| crystal | space group | system | theory | remark | result |
|---|---|---|---|---|---|
| monoclinic Zr4Ta4SiGe3 | Pm, No. 6 | - | HISS | - | theoretical band-gap energy 0.00 eV |
| tetragonal MgInGaTe4 | I-4, No. 82 | - | r²SCAN | doubtful: it includes the strain energy of another functional's geometry | formation energy -0.62 eV/atom |
| AlGaSSe2 | Cm | Cm order with 57% unlike pairs | WC | doubtful: it includes the strain energy of another functional's geometry | formation energy -0.76 eV/atom |
| tetragonal MoRu5Si4 | P4/mmm, No. 123 | - | GGA-PBEsol | - | formation energy -0.59 eV/atom |